DFT results

With PBEsol+D3(BJ), we obtain for Hg substituting for Ga in Ag2GaBSe4 [I-4] (1 in 4) (remark: doubtful: it includes the strain energy of another functional's geometry) a substitution energy of 1.6 eV.
With MACE-MPA-0 (machine-learned potential), we obtain for hafnium incorporated on the titanium sublattice (HfTi) in ZrTiMoCu [F$\bar{4}$3m] (1 out of 8) a substitution energy of 0.0 eV.
Calculations on platinum incorporated on the gold sublattice (PtAu) in BaAu$_{3}$Ga$_{2}$ [P6/mmm] (1 out of 18) with HSE06 hybrid DFT yield a substitution energy of -0.8 eV.
With r2SCAN meta-GGA, we obtain for niobium incorporated on the titanium sublattice (NbTi) in Ti$_{3}$Pd [Pm$\bar{3}$n] (1 out of 24) a substitution energy of 0.1 eV.
Calculations on iron incorporated on the manganese sublattice (FeMn) in Y$_{2}$MnSe$_{4}$ [I4$_{1}$/amd] (1 out of 4) with DFT (PBEsol) yield a substitution energy of 1.1 eV.
With TM, we obtain for silicon incorporated on the niobium sublattice (SiNb) in NbO [Pm$\bar{3}$m] (1 out of 12) (remark: doubtful: it includes the strain energy of another functional's geometry) a substitution energy of 2.4 eV.
Calculations on magnesium incorporated on the indium sublattice (MgIn) (next to 1 As and 3 Sb) in In$_{2}$Al$_{4}$AsSb$_{5}$ [P1] (1 out of 4) with SevenNet-0 (machine-learned potential) yield a substitution energy of -0.5 eV.
With r2SCAN+rVV10, we obtain for antimony incorporated on the tin sublattice (SbSn) in Co$_{4}$Ga$_{3}$Sn [R$\bar{3}$m] (1 out of 4) a substitution energy of 0.2 eV.